DFT results

* monoclinic ZrO2 (P21/c), Pd on Zr's site, charge +2, spin 1, about C1 symmetry, nucleus: O with 4 Zr at 2.16 to 2.33 Å, 3.99 Å from the atom with the most spin: hybrid DFT (HSE06) (remark: a lower, rearranged state exists) net p spin on the atom (in its PAW sphere) 0.024 electrons
* baddeleyite-type HfO₂, Pd_Hf center, charge -1, spin 1/2, about C1 symmetry, nucleus: O with 1 Pd at 1.97 Å and 2 Hf at 2.05 to 2.07 Å, 1.97 Å from the atom with the most spin: hybrid DFT (HSE06) net p spin on the atom (in its PAW sphere) 0.011 electrons
* wurtzite ZnO (P63mc), Mn on Zn's site, charge 0, spin 5/2, about C3v symmetry, nucleus: O with 3 Zn at 1.96 to 1.97 Å and 1 Mn at 2.03 Å, 2.03 Å from the atom with the most spin, mean of 3 alike: hybrid DFT (HSE06) net p spin on the atom (in its PAW sphere) 0.036 electrons
* α-Al₂O₃ (R3̄c), (Si_Al + Cl_O) complex, charge +1, spin 1/2, about C1 symmetry, nucleus: O with 3 Al at 1.80 to 1.94 Å, 2.42 Å from the atom with the most spin: hybrid DFT (HSE06) (remark: this charge is never the stable one) net p spin on the atom (in its PAW sphere) 0.049 electrons
* quartz (SiO₂) (P3₂21), (Zr_Si + Hf_Si) complex, charge -1, spin 1/2, about C1 symmetry, nucleus: O with 1 Si at 1.58 Å and 1 Hf at 1.95 Å, 3.7 Å from the atom with the most spin: hybrid DFT (HSE06) (remark: a lower, rearranged state exists) net p spin on the atom (in its PAW sphere) 0.011 electrons
* cubic BN (F4̄3m), (Mg_B + C_B) complex, charge +1, spin 1/2, about Cs symmetry, nucleus: N with 3 B at 1.52 to 1.53 Å and 1 Mg at 1.85 Å, with the most spin: hybrid DFT (HSE06) net p spin on the atom (in its PAW sphere) 0.330 electrons
* bixbyite In₂O₃, (Zn_In + N_O) complex, charge +3, spin 1/2, on the In site with 6 O at a mean 2.19 Å, about C1 symmetry, nucleus: O with 1 N at 1.33 Å and 2 In at 2.29 to 2.31 Å, 1.33 Å from the atom with the most spin, mean of 2 alike: hybrid DFT (HSE06) net p spin on the atom (in its PAW sphere) 0.117 electrons
* wurtzite GaN, (P_N + Cd_Ga) complex, charge 0, spin 1/2, about Cs symmetry, nucleus: N with 3 Ga at 1.90 to 1.92 Å and 1 Cd at 2.13 Å, 3.46 Å from the atom with the most spin, mean of 3 alike: hybrid DFT (HSE06) net p spin on the atom (in its PAW sphere) 0.050 electrons
* rutile SnO₂, Cd_Sn center, charge 0, spin 1, about D2h symmetry, nucleus: O with 2 Sn at 2.04 to 2.05 Å and 1 Cd at 2.15 Å, with the most spin, mean of 4 alike: hybrid DFT (HSE06) net p spin on the atom (in its PAW sphere) 0.233 electrons
* C-type Y₂O₃, (Hᵢ + Hf_Y) complex, charge +1, spin 1/2, on the Y site with 6 O at a mean 2.28 Å, about C1 symmetry, nucleus: O with 4 Y at 2.24 to 2.33 Å and 1 H at 2.52 Å, 2.52 Å from the atom with the most spin: hybrid DFT (HSE06) (remark: this charge is never the stable one) net p spin on the atom (in its PAW sphere) 0.045 electrons
* antiferrodistortive SrTiO₃, (F_O + Al_Ti) complex, charge +1, spin 1/2, on the O site with 4 Sr and 2 Ti at a mean 2.49 Å, about C1 symmetry, nucleus: O with 2 Ti at 1.93 to 1.99 Å and 2 Sr at 2.65 to 2.66 Å, 2.83 Å from the atom with the most spin: hybrid DFT (HSE06) (remark: some of the distortion may be the host's own) net p spin on the atom (in its PAW sphere) 0.027 electrons
* MgO (Fm-3m), Cu on Mg's site, charge +1, spin 1, about Oh symmetry, nucleus: O with 1 Cu at 2.03 Å and 5 Mg at 2.11 to 2.21 Å, 2.03 Å from the atom with the most spin, mean of 6 alike: hybrid DFT (HSE06) net p spin on the atom (in its PAW sphere) 0.132 electrons
* hexagonal La2O3 (P-3m1), Co on La's site, charge +2, spin 3, about Cs symmetry, nucleus: O with 1 Co at 1.84 Å and 3 La at 2.40 Å, 1.84 Å from the atom with the most spin: hybrid DFT (HSE06) (remark: a lower, rearranged state exists) net p spin on the atom (in its PAW sphere) 0.292 electrons
* 4H-SiC, (S_C + Be_Si) complex, 4H polytype, charge +1, spin 1/2, on the hexagonal site of Si and the quasi-cubic site of C, about C1 symmetry, nucleus: Be with 2 C at 1.77 Å and 1 S at 2.09 Å, part of the defect, 2.08 Å from the atom with the most spin: hybrid DFT (HSE06) net p spin on the atom (in its PAW sphere) 0.033 electrons
* rutile TiO₂, Zn_Ti center, charge -1, spin 1/2, about Cs symmetry, nucleus: O with 2 Ti at 2.09 Å and 1 Zn at 2.11 Å, with the most spin: hybrid DFT (HSE06) (remark: this charge is never the stable one) net p spin on the atom (in its PAW sphere) 0.712 electrons
* rutile GeO₂ (P4₂/mnm), Tc_Ge center, charge +2, spin 1/2, about D2h symmetry, nucleus: O with 3 Ge at 1.89 to 1.90 Å, 3.44 Å from the atom with the most spin, mean of 4 alike: hybrid DFT (HSE06) net p spin on the atom (in its PAW sphere) 0.007 electrons
* w-AlN, (Va_N + Li_Al) complex, charge 0, spin 1/2, about Cs symmetry, nucleus: N with 4 Al at 1.84 to 1.93 Å, 3.14 Å from the atom with the most spin, mean of 2 alike: hybrid DFT (HSE06) net p spin on the atom (in its PAW sphere) 0.017 electrons
* beta-Si₃N₄ (P6₃/m), (B_Si + Al_Si) complex, charge -1, spin 1/2, about Cs symmetry, nucleus: N with 1 B at 1.63 Å, 1 Si at 1.78 Å and 1 Al at 1.90 Å, with the most spin: hybrid DFT (HSE06) net p spin on the atom (in its PAW sphere) 0.514 electrons
* zircon-type HfSiO₄, (Ti_Hf + P_Si) complex, charge -2, spin 1/2, about C1 symmetry, nucleus: O with 1 P at 1.56 Å and 1 Hf at 2.07 Å, 2.75 Å from the atom with the most spin: hybrid DFT (HSE06) net p spin on the atom (in its PAW sphere) 0.008 electrons
* monoclinic InGaZnO₄ (P2/m), Re_Ga center, Ga and Zn ordered in rows, charge +1, spin 3/2, about C1 symmetry, nucleus: O with 1 Re at 1.93 Å and 2 Zn at 1.98 to 2.07 Å, 1.93 Å from the atom with the most spin: hybrid DFT (HSE06) net p spin on the atom (in its PAW sphere) 0.080 electrons
* monoclinic Ga₂O₃, Li_Ga center, charge +1, spin 3/2, on the Ga site with 4 O at a mean 1.84 Å, about Cs symmetry, nucleus: O with 3 Ga at 1.85 to 2.01 Å, 4.91 Å from the atom with the most spin, mean of 2 alike: hybrid DFT (HSE06) (remark: the ground state is unsure) net p spin on the atom (in its PAW sphere) 0.128 electrons
* ordered Hf₀.₅Zr₀.₅O₂ (Pc), (Y_Hf + C_O) complex, polar orthorhombic phase, Hf and Zr in alternate (001) planes, charge 0, spin 1/2, on the O site with 2 Hf and 2 Zr at a mean 2.19 Å, about C1 symmetry, nucleus: O with 1 C at 1.43 Å, 2 Zr at 2.17 to 2.22 Å and 2 Hf at 2.58 to 2.73 Å, 1.43 Å from the atom with the most spin: hybrid DFT (HSE06) (remark: this charge is never the stable one) net p spin on the atom (in its PAW sphere) 0.076 electrons
* sinoite (Si₂N₂O), (P_Si + P_Si) complex, charge +1, spin 1/2, about C1 symmetry, nucleus: N with 1 P at 1.66 Å and 2 Si at 1.74 to 1.75 Å, 1.66 Å from the atom with the most spin: hybrid DFT (HSE06) (remark: this charge is never the stable one) net p spin on the atom (in its PAW sphere) 0.070 electrons